r2SCAN+rVV10 predicts that Pmmn CuTe (001)/Pm-3m ScPt (111) has a work of separation (WoS) of 1.43 J/m², a smallest cross-interface atomic separation of 2.91 angstrom and a Φ(CuTe) − Φ(ScPt) of 1.84 eV.
r2SCAN+rVV10 with HSE06 band edges predicts that P63mc CdBr2 (0001) [4H polytype] on top of P4/nmm PrSF (001) (remark: 4f levels left out) has a valence band step from PrSF to CdBr2 of -0.982 eV and a conduction band step from PrSF to CdBr2 of 0.829 eV.
r2SCAN+rVV10 predicts that Cmc21 Al4CO4 (110)/R-3m GaGeTe (0001) has a work of separation (WoS) of 0.260 J/m², a smallest cross-interface atomic separation of 2.93 angstrom and an interface dipole potential of 0.506 eV.
r2SCAN with HSE06 band edges predicts that a Tb/GaP (110) Schottky contact (remark: this method failed a lab check: a barrier's change between two contacts on one III–V crystal; this method failed a lab check: a barrier's change between two nitrides or other such compounds on Si or Ge; 4f levels left out) has an n-type SBH of 1.16 eV and a p-type SBH of 1.08 eV.